Simulation summary

TcRu [P-6m2] by r²SCAN -> calculated band gap 0.0 eV
Li2BaMg(PO4)2 [P-3], (0001) surface by r²SCAN -> surface energy 0.7 J/m2